DFT results

- Pt7Pd (Fm-3m), biaxially strained by +1.5% in the (001) plane: EAM (force field) strain energy 4.571 meV per atom, average in-plane normal stress (+ tensile, − compressive) 3.121 GPa
- triiron boride (Pnma), +1.5% [001] uniaxial strain: MACE-MPA-0 (machine-learned potential) strain energy 1.458 meV per atom, σ (uniaxial, tension positive) 3.165 GPa
- Cs2SiH6 (Fm-3m), -1% [001] uniaxial strain: MS2 strain energy 0.231 meV per atom, σ (uniaxial, tension positive) -0.221 GPa
- PdAuIn (I4mm), -0.75% uniaxial strain along [001]: PET-OMAD-S (machine-learned potential) strain energy 0.131 meV per atom, σ (uniaxial, tension positive) -0.344 GPa
- RuAl2 (I4/mmm), +0.5% [001] uniaxial strain: revTPSS strain energy 0.218 meV per atom, σ (uniaxial, tension positive) 1.083 GPa
- Mn2Ga3 (P-3m1), biaxially strained by -2.4% in the (0001) plane: DFT (LDA) strain energy 19.25 meV per atom, average in-plane normal stress (+ tensile, − compressive) -9.861 GPa
- Fe4Ni3 (I4/mmm), -2.4% [001] uniaxial strain: EAM (force field) (remark: doubtful: it relaxed to a cell whose proportions differ from the given one's by over 8%) strain energy 1.134 meV per atom, σ (uniaxial, tension positive) -1.257 GPa
- chalcopyrite cadmium tin arsenide (I-42d), biaxially strained by +1.5% in the (001) plane: sX-LDA strain energy 3.061 meV per atom, average in-plane normal stress (+ tensile, − compressive) 1.208 GPa
- ordered Sn0.75Ge0.25Te (P2/c), +1.5% [001] uniaxial strain: MACE-MPA-0 (machine-learned potential) strain energy 0.807 meV per atom, σ (uniaxial, tension positive) 0.564 GPa
- stannite copper cadmium germanium selenide (I-42m), (001) plane strained biaxially by +2%, remaining dimensions unchanged: PBEsol+D3(BJ) strain energy 7.652 meV per atom, average in-plane normal stress (+ tensile, − compressive) 2.915 GPa
- Sc2CF2 (R-3m), shear strain of +0.75% between the [11-20] and [0001] directions: r2SCAN+D3(BJ) strain energy 0.025 meV per atom, shearing stress 0.115 GPa
- HfCu4Zn (F-43m), -1% [110] uniaxial strain: PET-OMat-S (machine-learned potential) strain energy 0.708 meV per atom, σ (uniaxial, tension positive) -1.652 GPa
- Y2NiGe3 (P6/mmm), +3% biaxial strain in the (11-20) plane, other dimensions held: PET-OMat-S (machine-learned potential) strain energy 20.57 meV per atom, average in-plane normal stress (+ tensile, − compressive) 5.160 GPa
- Al4SnSiTe2 (I-4), -1% biaxial strain in the (001) plane: DFT (r2SCAN) strain energy 1.514 meV per atom, average in-plane normal stress (+ tensile, − compressive) -0.864 GPa
- C3H3N7O3 (P-1), biaxially strained by -1.6% in the (100) plane: rVV10 strain energy 0.569 meV per atom, average in-plane normal stress (+ tensile, − compressive) -0.556 GPa
- ZrPt2S6 (C2/m), -0.5% [010] uniaxial strain: r2SCAN+D3(BJ) strain energy 0.273 meV per atom, σ (uniaxial, tension positive) -0.833 GPa
- ordered Mo1.5W1.5Si (R32), biaxially strained by -1% in the (0001) plane: hybrid DFT (HSE06) strain energy 4.589 meV per atom, average in-plane normal stress (+ tensile, − compressive) -5.141 GPa
- orthorhombic tridymite (SiO2) (C2221), +2.4% biaxial strain in the (010) plane: non-SCC DFTB (tight binding) strain energy 1.251 meV per atom, average in-plane normal stress (+ tensile, − compressive) 0.569 GPa
- rhombohedral Sb (R-3m), +4.5% shear strain between [11-20] and [0001]: BEEF-vdW strain energy 4.470 meV per atom, shearing stress 0.904 GPa
- K4NiPdS4 (C2/m), biaxially strained by -3.6% in the (001) plane: MACE-MPA-0+D3(BJ) (machine-learned potential) strain energy 10.88 meV per atom, average in-plane normal stress (+ tensile, − compressive) -2.182 GPa
- C4Br4S3 (P-1), biaxially strained by +1.5% in the (010) plane: rVV10 strain energy 0.608 meV per atom, average in-plane normal stress (+ tensile, − compressive) 0.265 GPa
- D022 VPt3 (I4/mmm), +1.5% biaxial strain in the (100) plane, other dimensions held: MACE-MPA-0 (machine-learned potential) strain energy 11.32 meV per atom, average in-plane normal stress (+ tensile, − compressive) 7.693 GPa
- ZrTiGe2O8 (I-4), biaxially strained by +2.4% in the (001) plane: SevenNet-0 (machine-learned potential) strain energy 14.28 meV per atom, average in-plane normal stress (+ tensile, − compressive) 8.846 GPa
- TiSn3S4Se4 (Pm), under uniaxial strain of +3% in the [010] direction, other dimensions fixed: r2SCAN+rVV10 strain energy 7.003 meV per atom, σ (uniaxial, tension positive) 3.202 GPa
- WRu3CoSi5 (P4mm), +1.2% biaxial strain in the (001) plane: PET-OMat-S (machine-learned potential) strain energy 4.545 meV per atom, average in-plane normal stress (+ tensile, − compressive) 4.758 GPa
- CrVO4-type indium vanadate, (001) plane strained biaxially by +3%, remaining dimensions unchanged: PET-MAD-S 1.6 (machine-learned potential) strain energy 16.60 meV per atom, average in-plane normal stress (+ tensile, − compressive) 6.233 GPa
- PdNiGe2 (P2_1/m), -3.6% [001] uniaxial strain: DFT (r2SCAN) (remark: doubtful) strain energy 7.406 meV per atom
- hexagonal zirconium ruthenium phosphide, biaxially strained by +0.5% in the (11-20) plane: DFT (r2SCAN) strain energy 0.845 meV per atom, average in-plane normal stress (+ tensile, − compressive) 1.813 GPa
- Rb2CoF4 (I4/mmm), -2% [110] uniaxial strain: DFT (r2SCAN) (remark: doubtful) strain energy 1.651 meV per atom
- Ni5AgIn9 (P31m), +1% biaxial strain in the (0001) plane: DFT (r2SCAN) (remark: doubtful) strain energy 2.375 meV per atom
- tetragonal lead(II,IV) oxide, biaxially strained by +2% in the (100) plane: DFT (r2SCAN) strain energy 1.974 meV per atom, average in-plane normal stress (+ tensile, − compressive) 0.863 GPa
- MnSO4 (Cmcm), +4.5% shear strain between [010] and [100]: MACE-MPA-0 (machine-learned potential) strain energy 1.934 meV per atom, shearing stress 1.070 GPa